We ran PBEsol on cubic cesium lead bromide (-2.4% uniaxial strain along [111], other dimensions held) and found that its mean nearest-neighbour (NN) spacing is 3.151 Å, its shortest Pb nearest-neighbour distance is 2.916 Å and its largest Pb–ligand distance in the first coordination shell is 2.916 Å.
We ran PBE on an ultrathin sheet of aluminum nitride and found that its mean nearest-neighbour (NN) spacing is 1.805 Å, its thickness between the outermost atoms is 0.000 Å, its lattice parameter along the a axis is 3.126 Å and its average distance from the Al site to its 3 nearest neighbors is 1.805 Å.
We ran PBEsol on Pb2Ag2Au (Aea2) (on the lattice of AuAg2In2) and found that its mean nearest-neighbour (NN) spacing is 2.701 Å and its average distance from the Pb site to its 9 nearest neighbors is 3.013 Å.
We ran PBEsol on a sheet of W3MoSe8 (on the lattice of W3MoS8) and found that its mean nearest-neighbour (NN) spacing is 2.502 Å, its thickness between the outermost atoms is 3.446 Å and its average distance from the Se site to its 3 nearest neighbors is 2.503 Å.
When an ultrathin sheet of ReSTe is calculated with PBE, the mean nearest-neighbour (NN) spacing is 2.513 Å, the thickness between the outermost atoms is 3.525 Å, the lattice parameter along the a axis is 3.252 Å and the average distance from the Re site to its 3 nearest neighbors is 2.367 Å.
When Mg2As2O7 (C2/m) (on the lattice of Mg2P2O7) is calculated with PBEsol, the mean nearest-neighbour (NN) spacing is 1.726 Å and the average distance from the As site to its 4 nearest neighbors is 1.680 Å.
When rhombohedral KNbO3 (R3m) (-2.4% uniaxial strain along [11-20], other dimensions held) is calculated with PBE, the mean nearest-neighbour (NN) spacing is 2.068 Å, the shortest O nearest-neighbour distance is 1.881 Å and the largest O–ligand distance in the first coordination shell is 1.907 Å.
We ran PBE on IrRu2TiO8 (Pmmm) (on the lattice of HfRu2IrO8) and found that its mean nearest-neighbour (NN) spacing is 2.009 Å and its average distance from the Ti site to its 6 nearest neighbors is 2.019 Å.